Calculated properties

According to RPBE//r²SCAN+rVV10, the reaction Zr(OCH3)3* + F* → ZrF(OCH3)3(g) at the added Zr atom (originally bonded to 6 F) on β-ZrF$_4$(100) slab with one ZrF$_4$ unit added (periodic surface cell, 1.54 nm² in area) (remark: not checked against measurements) has an energy cost of releasing the etch product from the surface into the gas phase of 0.43 eV.
At the r²SCAN+rVV10 level, the reaction Hf(dmae)2* + 2 F* → Hf vacancy + HfF2(dmae)2(g) (dmae = 2-dimethylaminoethoxide) at a top Hf atom (originally bonded to 6 F; already out on the surface, 6.3 Å from its lattice site) on fluorinated monoclinic HfO2(-111), with 18.3 F per nm² (in a rebuilt form of the surface, 1.31 nm² cell) (remark: not checked against measurements; includes a rearrangement of the surface; the last uptake includes an O atom's return to its site; the surface has many rebuilt forms, and lower ones may exist; the surface is metastable, as it has a lower form) shows an energy cost of releasing the etch product from the surface into the gas phase of 3.91 eV.
According to ωB97M-V//r²SCAN+rVV10, the reaction Mn(acnac)2* → Mn vacancy + Mn(acnac)2(g) (acnac = 4-iminopent-2-en-2-olate) at a top Mn atom (originally bonded to 5 Cl) on MnCl$_2$(10-14) facet (periodic surface cell, 1.58 nm² in area) (remark: not checked against measurements; a structure isn't fully relaxed; another spin state is close in energy) has an energy cost of releasing the etch product from the surface into the gas phase of 3.45 eV.
According to RPBE//r²SCAN+rVV10, the reaction ZrI* + 3 F* → Zr vacancy + ZrF3I(g) at a top Zr atom (originally bonded to 6 F) on amorphous ZrF4 (1.39 nm² cell) (remark: not checked against measurements; one site of one small amorphous model) has an energy cost of releasing the etch product from the surface into the gas phase of 1.20 eV.
According to RPBE//r²SCAN+rVV10, the reaction AlCl2* + F* → Al vacancy + AlFCl2(g) at a top Al atom (originally bonded to 6 F) on six-coordinate site of α-AlF$_3$(01-12) (periodic surface cell, 1.92 nm² in area) (remark: not checked against measurements; a state may be metastable) has an energy cost of releasing the etch product from the surface into the gas phase of 2.14 eV.
According to r²SCAN+rVV10, the reaction Al(THF)* + 3 F* → Al vacancy + AlF3(THF)(g) at a top Al atom (originally bonded to 3 F and 3 O) on fluorinated α-phase Al$_2$O$_3$(0001) with 10.2 F per square nanometre (surface: rebuilt, cell area: 1.37 nm²) (remark: not checked against measurements; the surface has many rebuilt forms, and lower ones may exist) has an energy cost of releasing the etch product from the surface into the gas phase of 5.31 eV.
According to HSE06-D3(BJ)//r²SCAN+rVV10, the reaction La(OCH3)3* → La vacancy + La(OCH3)3(g) at a top La atom (originally bonded to 8 Cl) on LaCl$_3$(10-10) facet (periodic surface cell, 1.96 nm² in area) (remark: not checked against measurements; a state may be metastable) has an energy cost of releasing the etch product from the surface into the gas phase of 5.04 eV.
According to RPBE//r²SCAN+rVV10, the reaction Fe(acac)2* + F* → Fe vacancy + FeF(acac)2(g) at a top Fe atom (originally bonded to 5 F) on FeF$_3$(01-12) surface at its five-coordinated site (periodic surface cell, 1.33 nm² in area) (remark: not checked against measurements; a state may be metastable; crowded by its periodic images) has an energy cost of releasing the etch product from the surface into the gas phase of -0.05 eV.
According to HSE06-D3(BJ)//r²SCAN+rVV10, the reaction CuCl* → Cu vacancy + CuCl(g) at a top Cu atom (originally bonded to 3 Br) on CuBr(110) facet (periodic surface cell, 1.78 nm² in area) (remark: not checked against measurements; the whole slab distorted, so it may not be the real surface) has an energy cost of releasing the etch product from the surface into the gas phase of 3.10 eV.
At the rev-vdW-DF2//r²SCAN+rVV10 level, the reaction Y(CO)* + 3 F* → Y vacancy + YF3(CO)(g) at a top Y atom (originally bonded to 8 F) on YF$_3$(010) facet (periodic surface cell, 1.66 nm² in area) (remark: not checked against measurements) shows an energy cost of releasing the etch product from the surface into the gas phase of 5.46 eV.
At the r²SCAN+rVV10 level, the reaction Ga(OiPr)3* → Ga vacancy + Ga(OiPr)3(g) at a top Ga atom (originally bonded to 5 F) on GaF3(01-12) at its fivefold site (2.01 nm² cell) (remark: not checked against measurements; a state is an ion pair, not a neutral adsorbed molecule; a state may be metastable) shows an energy cost of releasing the etch product from the surface into the gas phase of 4.92 eV.
According to r²SCAN+rVV10, the reaction PbBr2* → Pb vacancy + PbBr2(g) at a top Pb atom (originally bonded to 7 F) on PbF$_2$ (β polymorph), (111) surface (periodic surface cell, 1.35 nm² in area) (remark: not checked against measurements; may include a rearrangement of the surface; the vacancy's form may be peculiar to r2SCAN+rVV10) has an energy cost of releasing the etch product from the surface into the gas phase of 2.95 eV.